First-principles data

- tetragonal P4mm PbZr<sub>0.5</sub>Ti<sub>0.5</sub>O<sub>3</sub>(001) slab between two Ni-terminated NiAl(001) contacts held at the same potential, 16 cation planes thick, ending in (Zr,Ti)O2 below and PbO above, ordered alloy, CsCl-type NiAl strained to fit the film, abrupt single-domain model, polarized toward the top interface, planes counted from the interface that the polarization points away from: r2SCAN+rVV10 (remark: not checked against measurements) density of states at the Fermi level in cation plane 1 0.028 per eV per cation, density of states at the Fermi level in cation plane 2 0.0040 per eV per cation, density of states at the Fermi level in cation plane 3 0.0011 per eV per cation, density of states at the Fermi level in cation plane 4 0.00019 per eV per cation, density of states at the Fermi level in cation plane 5 4e-05 per eV per cation, density of states at the Fermi level in cation plane 6 1.3e-05 per eV per cation
- shorted FeCAP made of (111)-oriented Pca21 HfO<sub>2</sub> and Ru(0001) electrodes, 6 cation planes thick, hcp Ru strained to fit the film, abrupt single-domain model, polarization counted from cubic fluorite, polarized from bottom to top, with one O vacancy just under cation plane 6 from the bottom (by its place in the cubic fluorite), on a site that is threefold in the bulk, one per 45 Å², neutral cell, planes counted from the interface that the polarization points away from: r2SCAN+rVV10 (remark: not checked against measurements) density of states at the Fermi level in cation plane 1 0.11 per eV per cation, density of states at the Fermi level in cation plane 2 0.0058 per eV per cation, density of states at the Fermi level in cation plane 3 0.00033 per eV per cation, density of states at the Fermi level in cation plane 4 0.00078 per eV per cation, density of states at the Fermi level in cation plane 5 0.013 per eV per cation, density of states at the Fermi level in cation plane 6 0.18 per eV per cation
- shorted FeCAP made of (001)-oriented Pca21 ZrO<sub>2</sub> and W(110) electrodes, 8 cation planes thick, bcc W strained to fit the film, abrupt single-domain model, polarization counted from cubic fluorite, with 1/2 O added and 1/2 H added for each outermost cation at its top interface, polarized away from the top interface, planes counted from the interface that the polarization points away from: r2SCAN+rVV10 (remark: not checked against measurements) density of states at the Fermi level in cation plane 1 0.033 per eV per cation, density of states at the Fermi level in cation plane 2 0.0017 per eV per cation, density of states at the Fermi level in cation plane 3 0.00014 per eV per cation, density of states at the Fermi level in cation plane 4 1.1e-05 per eV per cation, density of states at the Fermi level in cation plane 5 4.9e-05 per eV per cation, density of states at the Fermi level in cation plane 6 0.00056 per eV per cation
- a shorted capacitor of wurtzite Al0.67Sc0.33N (0001) between Mo(110) electrodes, 8 cation planes thick, ordered alloy with zigzag chains of the rarer cation, bcc Mo strained to fit the film, abrupt single-domain model, with Al in place of all the outermost cations at its top interface, polarized toward the top interface, planes counted from the interface that the polarization points away from: r2SCAN+rVV10 (remark: not checked against measurements) density of states at the Fermi level in cation plane 1 0.040 per eV per cation, density of states at the Fermi level in cation plane 2 0.0045 per eV per cation, density of states at the Fermi level in cation plane 3 0.00059 per eV per cation, density of states at the Fermi level in cation plane 4 9.5e-05 per eV per cation, density of states at the Fermi level in cation plane 5 0.00024 per eV per cation, density of states at the Fermi level in cation plane 6 0.0012 per eV per cation
- a shorted capacitor of polar (Pca21) Hf0.5Zr0.5O2 (001) between Ti-ended TiN(111) electrodes, 8 cation planes thick, ordered alloy, rock-salt TiN strained to fit the film, abrupt single-domain model, polarization counted from cubic fluorite, with W in place of the metal of the electrode's first plane at its top interface, polarized toward the top interface, planes counted from the interface that the polarization points away from: r2SCAN+rVV10 (remark: not checked against measurements) density of states at the Fermi level in cation plane 1 0.18 per eV per cation, density of states at the Fermi level in cation plane 2 0.0083 per eV per cation, density of states at the Fermi level in cation plane 3 0.00097 per eV per cation, density of states at the Fermi level in cation plane 4 7.8e-05 per eV per cation, density of states at the Fermi level in cation plane 5 2.8e-05 per eV per cation, density of states at the Fermi level in cation plane 6 0.00029 per eV per cation
- a shorted capacitor of wurtzite Al0.67Sc0.33N (0001) between Ti-ended TiN(111) electrodes, 8 cation planes thick, ordered alloy with zigzag chains of the rarer cation, rock-salt TiN strained to fit the film, single domain, with 1/3 F added for each outermost cation at its top interface, polarized toward the top interface, planes counted from the interface that the polarization points away from: r2SCAN+rVV10 (remark: not checked against measurements; the electrode is strained by up to 5.6%) density of states at the Fermi level in cation plane 1 0.053 per eV per cation, density of states at the Fermi level in cation plane 2 0.0067 per eV per cation, density of states at the Fermi level in cation plane 3 0.00070 per eV per cation, density of states at the Fermi level in cation plane 4 8.1e-05 per eV per cation, density of states at the Fermi level in cation plane 5 6.8e-05 per eV per cation, density of states at the Fermi level in cation plane 6 0.00027 per eV per cation
- slab of Pca2_1 Hf<sub>0.5</sub>Zr<sub>0.5</sub>O<sub>2</sub>(111) in contact on both sides with the (111) surface of short-circuited rhodium electrodes, 6 cation planes thick, ordered alloy, fcc Rh strained to fit the film, abrupt single-domain model, polarization counted from cubic fluorite, with 1/2 O added for each outermost cation at its top interface, polarized toward the top interface, planes counted from the interface that the polarization points away from: r2SCAN+rVV10 (remark: not checked against measurements) density of states at the Fermi level in cation plane 1 0.043 per eV per cation, density of states at the Fermi level in cation plane 2 0.0027 per eV per cation, density of states at the Fermi level in cation plane 3 0.00012 per eV per cation, density of states at the Fermi level in cation plane 4 9.5e-05 per eV per cation, density of states at the Fermi level in cation plane 5 0.0017 per eV per cation, density of states at the Fermi level in cation plane 6 0.031 per eV per cation
- wurtzite-type ZnO(0001) capacitor with Zr-terminated ZrN(111) electrodes at zero bias, 8 cation planes thick, rock-salt ZrN strained to fit the film, single domain, planes counted from the interface that the polarization points away from: r2SCAN+rVV10 (remark: not checked against measurements; an interface reacted) density of states at the Fermi level in cation plane 1 0.30 per eV per cation, density of states at the Fermi level in cation plane 2 0.017 per eV per cation, density of states at the Fermi level in cation plane 3 0.0015 per eV per cation, density of states at the Fermi level in cation plane 4 0.00012 per eV per cation, density of states at the Fermi level in cation plane 5 0.00044 per eV per cation, density of states at the Fermi level in cation plane 6 0.0056 per eV per cation
- short-circuited MoN(0001)/Al<sub>0.86</sub>B<sub>0.14</sub>N(0001)/MoN(0001) capacitor with a wurtzite film and N-terminated electrodes, 8 cation layers, ordered alloy with the minority cation in zigzag chains, NiAs-structure MoN electrodes strained to the film's in-plane lattice, abrupt interfaces, single domain, layer 1 at the interface the polarization points away from: r2SCAN+rVV10 (remark: not checked against measurements; the electrode is strained by up to 6.4%; an electrode reconstructed) density of states at the Fermi level in cation plane 1 0.0050 per eV per cation, density of states at the Fermi level in cation plane 2 0.011 per eV per cation, density of states at the Fermi level in cation plane 3 0.00082 per eV per cation, density of states at the Fermi level in cation plane 4 0.00010 per eV per cation, density of states at the Fermi level in cation plane 5 2.3e-05 per eV per cation, density of states at the Fermi level in cation plane 6 1.8e-05 per eV per cation
- shorted FeCAP made of (001)-oriented Pca21 Hf<sub>0.5</sub>Zr<sub>0.5</sub>O<sub>2</sub> and Mo(110) electrodes, 8 cation planes thick, ordered alloy, bcc Mo strained to fit the film, abrupt single-domain model, polarization counted from cubic fluorite, with Ti in place of the metal of the electrode's first plane at its top interface, polarized away from the top interface, planes counted from the interface that the polarization points away from: r2SCAN+rVV10 (remark: not checked against measurements) density of states at the Fermi level in cation plane 1 0.11 per eV per cation, density of states at the Fermi level in cation plane 2 0.0070 per eV per cation, density of states at the Fermi level in cation plane 3 0.00057 per eV per cation, density of states at the Fermi level in cation plane 4 4.8e-05 per eV per cation, density of states at the Fermi level in cation plane 5 4.7e-05 per eV per cation, density of states at the Fermi level in cation plane 6 0.00065 per eV per cation